[G0W0@ωB97X-D3(BJ)//ωB97X-D3(BJ)] gaseous Sn(NMe2)4, name: tetrakis(dimethylamido)tin (TDMASn): negative of the energy of occupied level 1 relative to vacuum, counted from the highest, degenerate levels grouped = 7.9 eV
[G0W0@ωB97X-D3(BJ)//ωB97X-D3(BJ)] gaseous ZrCl3(NSi2H6), name: trichloro(disilylamido)zirconium (remark: not checked against measurements): negative of the energy of occupied level 1 relative to vacuum, counted from the highest, degenerate levels grouped = 10.7 eV, negative of the energy of occupied level 2 relative to vacuum, counted from the highest, degenerate levels grouped = 11.6 eV, negative of the energy of occupied level 3 relative to vacuum, counted from the highest, degenerate levels grouped = 12.0 eV, negative of the energy of occupied level 4 relative to vacuum, counted from the highest, degenerate levels grouped = 12.3 eV, negative of the energy of occupied level 5 relative to vacuum, counted from the highest, degenerate levels grouped = 12.6 eV, negative of the energy of occupied level 6 relative to vacuum, counted from the highest, degenerate levels grouped = 13.0 eV
[G0W0@ωB97X-D3(BJ)//ωB97X-D3(BJ)] gaseous BCl3(NH3), name: amminetrichloroboron: negative of the energy of occupied level 1 relative to vacuum, counted from the highest, degenerate levels grouped = 10.7 eV, negative of the energy of occupied level 2 relative to vacuum, counted from the highest, degenerate levels grouped = 11.2 eV, negative of the energy of occupied level 3 relative to vacuum, counted from the highest, degenerate levels grouped = 11.7 eV, negative of the energy of occupied level 4 relative to vacuum, counted from the highest, degenerate levels grouped = 11.8 eV, negative of the energy of occupied level 5 relative to vacuum, counted from the highest, degenerate levels grouped = 14.0 eV, negative of the energy of occupied level 6 relative to vacuum, counted from the highest, degenerate levels grouped = 15.3 eV
[G0W0@ωB97X-D3(BJ)//ωB97X-D3(BJ)] gaseous AlH2(NHtBu), name: (tert-butylamido)dihydridoaluminium: negative of the energy of occupied level 1 relative to vacuum, counted from the highest, degenerate levels grouped = 9.2 eV
[G0W0@ωB97X-D3(BJ)//ωB97X-D3(BJ)] gaseous Mo(NtBu)2Br, name: bromobis(tert-butylimido)molybdenum (remark: not checked against measurements): negative of the energy of occupied level 1 relative to vacuum, counted from the highest, degenerate levels grouped = 8.0 eV, negative of the energy of occupied level 2 relative to vacuum, counted from the highest, degenerate levels grouped = 8.9 eV, negative of the energy of occupied level 3 relative to vacuum, counted from the highest, degenerate levels grouped = 9.6 eV, negative of the energy of occupied level 4 relative to vacuum, counted from the highest, degenerate levels grouped = 9.8 eV, negative of the energy of occupied level 5 relative to vacuum, counted from the highest, degenerate levels grouped = 10.2 eV, negative of the energy of occupied level 6 relative to vacuum, counted from the highest, degenerate levels grouped = 10.6 eV
[G0W0@ωB97X-D3(BJ)//ωB97X-D3(BJ)] gaseous MoHF5, name: pentafluorohydridomolybdenum (remark: not checked against measurements): negative of the energy of occupied level 1 relative to vacuum, counted from the highest, degenerate levels grouped = 13.1 eV, negative of the energy of occupied level 2 relative to vacuum, counted from the highest, degenerate levels grouped = 14.7 eV, negative of the energy of occupied level 3 relative to vacuum, counted from the highest, degenerate levels grouped = 15.3 eV, negative of the energy of occupied level 4 relative to vacuum, counted from the highest, degenerate levels grouped = 15.7 eV, negative of the energy of occupied level 5 relative to vacuum, counted from the highest, degenerate levels grouped = 16.4 eV, negative of the energy of occupied level 6 relative to vacuum, counted from the highest, degenerate levels grouped = 17.2 eV
[G0W0@ωB97X-D3(BJ)//ωB97X-D3(BJ)] gaseous MnF4, name: manganese tetrafluoride (remark: not checked against measurements): negative of the energy of occupied level 1 relative to vacuum, counted from the highest, degenerate levels grouped = 13.1 eV, negative of the energy of occupied level 2 relative to vacuum, counted from the highest, degenerate levels grouped = 14.1 eV, negative of the energy of occupied level 3 relative to vacuum, counted from the highest, degenerate levels grouped = 15.3 eV, negative of the energy of occupied level 4 relative to vacuum, counted from the highest, degenerate levels grouped = 15.7 eV, negative of the energy of occupied level 5 relative to vacuum, counted from the highest, degenerate levels grouped = 15.8 eV, negative of the energy of occupied level 6 relative to vacuum, counted from the highest, degenerate levels grouped = 16.3 eV
[G0W0@ωB97X-D3(BJ)//ωB97X-D3(BJ)] gaseous Se(OH)2, name: dihydroxoselenium: negative of the energy of occupied level 1 relative to vacuum, counted from the highest, degenerate levels grouped = 9.2 eV, negative of the energy of occupied level 2 relative to vacuum, counted from the highest, degenerate levels grouped = 12.1 eV, negative of the energy of occupied level 3 relative to vacuum, counted from the highest, degenerate levels grouped = 12.2 eV, negative of the energy of occupied level 4 relative to vacuum, counted from the highest, degenerate levels grouped = 14.3 eV, negative of the energy of occupied level 5 relative to vacuum, counted from the highest, degenerate levels grouped = 14.7 eV, negative of the energy of occupied level 6 relative to vacuum, counted from the highest, degenerate levels grouped = 16.2 eV